crystal  space group  system  functional  remark  result  measured
monoclinic Ni2Co5  #12  -  r2SCAN  -  G-modulus 95 GPa; modulus of elasticity 250 GPa  -
triclinic TcHo4Rb4Ge  #2  -  r2SCAN  -  calculated density 2.81 g/cm3; energy relative to competing phases 126 meV atom⁻¹; DOS at E_F 0.69 per eV per atom  -
monoclinic TiBaCs2S5  #4  (001) surface plane  r2SCAN+rVV10  -  surface energy γ 0.22 J/m^2  -
orthorhombic GaZnV5Ti  #65  double counting: fixed, bands: pbesol, kelvin: 600  PBEsol+DMFT at 600 K with a fixed double counting, paramagnetic  -  DMFT gap in the paramagnetic phase 0.0 eV; mass renormalisation factor within DMFT 1.51; γ_DMFT per f.u. 51.0 mJ/(mol K²); largest dynamically screened local magnetic moment along a single axis in the paramagnetic phase (DMFT) 0.59 μB; maximum instantaneous local moment along a single axis (DMFT) 2.00 μB  -
IrO2  P-3m1  -  r2SCAN+rVV10  the magnetic order is undecided  highest magnetic moment on any atom 0.17 μB; magnetisation μ_0M 0.13 T; magnitude of the spin polarization at the Fermi level 5 %; FM stabilisation energy against the most favourable competing order 2 meV per magnetic atom  -
ScIn5S4  P2/m  -  r2SCAN+rVV10  -  net spin moment 0.00 μB/atom  -
hexagonal MnTi3Zr3Sb2  #189  (10-10) surface plane  r2SCAN  -  work function 3.80 eV  -
orthorhombic Ti8Ni2CaNaN12  #51  -  r2SCAN  -  ΔH_f -1.42 eV per atom  -
orthorhombic MnMoGe  #62  -  r2SCAN  -  volume 14.6 A^3/atom  -
triclinic MgAuO5N  #2  no spin  r2SCAN+rVV10  -  theoretical E_g 1.87 eV  -
tetragonal AuCu2Pd3Ni2  #115  -  r2SCAN  -  volume 13.4 A^3/atom  -
tetragonal Cu3CaO4  #123  -  r2SCAN+U  -  calculated density 5.08 g/cm3  -
monoclinic AuSiNS  #15  -  r2SCAN  -  calculated density 6.54 g/cm3; energy relative to competing phases 96 meV atom⁻¹; cohesive energy of the solid 4.61 eV per atom  -
hexagonal ZnBaGe  #194  (10-12) surface plane  r2SCAN  -  work function 2.99 eV  -
monoclinic MoMn2O6  #12  -  r2SCAN+U  -  volume 11.9 A^3/atom  -
CdFe4V2O12  P63/mmc  -  r2SCAN+U  -  highest magnetic moment on any atom 3.83 μB; FM stabilisation energy against the most favourable competing order -227 meV per magnetic atom  -
orthorhombic Sc5Ge2  #72  -  r2SCAN  -  highest magnetic moment on any atom 0.41 μB; magnetisation μ_0M 0.23 T; magnitude of the spin polarization at the Fermi level 51 %; FM stabilisation energy against the most favourable competing order 5 meV per magnetic atom  -
orthorhombic Tm2Sr3Si5  #71  -  r2SCAN  4f moments left out  net spin moment 0.00 μB/atom  -
monoclinic RuFeSr2O6  #12  -  HSE06  -  theoretical E_g 2.32 eV  -
Mn2PtTe  I4/mmm  -  r2SCAN+rVV10  -  calculated density 8.81 g/cm3; energy relative to competing phases 126 meV atom⁻¹; cohesive energy of the solid 4.42 eV per atom; DOS at E_F 0.62 per eV per atom  -
monoclinic ZnCa5O6  #12  -  DD-RSH-CAM with spin-orbit coupling  -  theoretical E_g 6.55 eV  -
La3YO6  R-3  -  the RPA on the volume (on r2SCAN's orbitals)  -  RPA atomic volume 17.47 A^3/atom  -
monoclinic NiLa2O5  #14  -  r2SCAN+U  the magnetic order is undecided  highest magnetic moment on any atom 1.42 μB; magnetisation μ_0M 0.00 T; magnitude of the spin polarization at the Fermi level 0.00 %; FM stabilisation energy against the most favourable competing order -3 meV per magnetic atom  -
rhombohedral BaO  #148  -  DD-r2SCANH with spin-orbit coupling  -  theoretical E_g 3.88 eV  BaO (phase not stated): band gap 3.98 eV (2 K, direct, at X)